r2SCAN+rVV10 with HSE06 band edges gives a film of Pt(100) (Fm-3m) on NaF(100) (Fm-3m) (remark: this method failed a lab check: a barrier's change between two metals on one substrate) a Schottky barrier Φn of 4.52 eV and a Schottky barrier Φp of 4.31 eV.
r2SCAN+rVV10 gives a film of SrHfO₃(010) (Pnma) on AgLaOS(001) (P4/nmm) a shortest nearest-neighbor distance across the interface of 2.31 angstrom.
r2SCAN+rVV10 predicts that a film of CaF₂(111) (Fm-3m) on PbI₂(0001) (P6₃mc) [4H polytype] has a W_sep of 0.178 J/m2, a shortest nearest-neighbor distance across the interface of 3.20 angstrom and an interface dipole potential of -0.0421 eV.
r2SCAN+rVV10 with HSE06 band edges predicts that F-43m CdSe(110) on Pm-3m BaSnO3(100) has a ΔEv (CdSe relative to BaSnO₃) of 2.00 eV and a ΔEc (CdSe relative to BaSnO₃) of 0.807 eV.
r2SCAN+rVV10 gives a film of ZrTe₃(001) (P2₁/m) on NaCl(100) (Fm-3m) (remark: this method failed a lab check: work of separation) a W_sep of 0.255 J/m2.
r2SCAN+rVV10 with HSE06 band edges gives a BaF₂(110) (Fm-3m)/CdZnTe₂(100) (P-4m2) [zincblende (110)] junction a ΔEv (BaF₂ relative to CdZnTe₂) of -4.44 eV and a ΔEc (BaF₂ relative to CdZnTe₂) of 2.87 eV.
r2SCAN with HSE06 band edges gives Sr₅Ge₃ deposited on Ge(100) a Schottky barrier Φn of 0.517 eV and a Schottky barrier Φp of 0.135 eV.
r2SCAN gives Ti₂WIn in No. 123 (partner: Zn(0001), face: (1 1 0)) a work of adhesion Wad on Zn(0001) (r2SCAN) of 2.16 J/m2, a r2SCAN wetting ratio with Zn(0001) of 2.78 and a r2SCAN interface energy with Zn(0001) of 0.35 J/m2.